Within rev-vdW-DF2, the (1 0 0) YSc4N5 surface [#12] (18.8 Å thick film) is found to have an IP of 4.10 eV.